Computed values

Crystal	Space group	System	Method	Result
tetragonal Ir2 Pd1 Zr1	P4/mmm	-	r2SCAN+rVV10	DOS near EF (about ±0.4 eV) 0.648 states/eV per atom
cubic Ag1 Cu1 Mg1 Y1	F4̄3m	-	GGA-PBEsol	DOS near EF (about ±0.4 eV) 0.647 states/eV per atom
orthorhombic C4 Lu1 Mn4 Sc1	F222	-	SOGGA11	DOS near EF (about ±0.4 eV) 0.788 states/eV per atom
triclinic B2 C1 S3 Zr6	P1̄	neutral v_S defect (site 1 of 2), cell size N_atoms = 36	HSE	DOS near EF (about ±0.4 eV) 0.262 states/eV per atom
cubic C4 Cr3 Nb1	Pm3̄m	-	GGA-PBEsol	DOS near EF (about ±0.4 eV) 0.859 states/eV per atom; spin polarization P close to the Fermi level 43.05 %; maximum spin magnetic moment on a single atom 1.399 μB
tetragonal Ca3 La1 Pd4	P4/mmm	Y_Ca defect (next to 6 Ca and 8 Pd), on 1 of 12 sublattice sites	HSE	DOS near EF (about ±0.4 eV) 0.326 states/eV per atom
MgCu6Al	P-6m2	neutral Mg-on-Cu antisite (site 1 of 2), 24-atom cell	rev-vdW-DF2	DOS near EF (about ±0.4 eV) 0.300 states/eV per atom
NiAs-type PtSn	-	Zn_Sn defect, on 1 of 24 sublattice sites	r2SCAN+SOC	DOS near EF (about ±0.4 eV) 0.341 states/eV per atom
Ag5In	P-62m	Pb substituting for In, 1 in 6	r2SCAN+SOC	DOS near EF (about ±0.4 eV) 0.279 states/eV per atom
triclinic S1 Se9 Sn3 Ti2	P1	neutral v_Se defect (site 7 of 9), cell size N_atoms = 30	DFT-LDA	DOS near EF (about ±0.4 eV) 0.295 states/eV per atom
4Ha-NbSe₂	-	-	rVV10	DOS near EF (about ±0.4 eV) 0.749 states/eV per atom
La2Pd4Ga3Al	C222	-	GGA-PBEsol	DOS near EF (about ±0.4 eV) 0.661 states/eV per atom